Computed values

When the aqueous cleavage of the Si-N bond of Si(OH)3-NH2 (a cluster model of silicon nitride) by F⁻ (6 further explicit waters, etchant at 1 mol/L, associative path) is calculated with ωB97M-V/C-PCM//B3LYP-D4 (remark: this method missed its lab check; ωB97M-V's Si-N barriers are far below those from measured etch rates), the maximum Gibbs energy rise from the reactants or any minimum to a later transition state at 25 °C is 43.2 kJ mol⁻¹ and the log10(k_Eyring/s⁻¹) per bond at 25 °C with 1 mol/L etchant is 5.2.
We ran PBE0-D3(BJ) on r2SCAN+rVV10 geometries on one Xe atom in bond-switching model of amorphous SiO2 at normal density (remark: not checked against measurements; the glass is a bond-switching model) and found that its insertion energy at the most favorable site (from the gas phase, negative when bound, median across 5 cells) is -0.30 eV.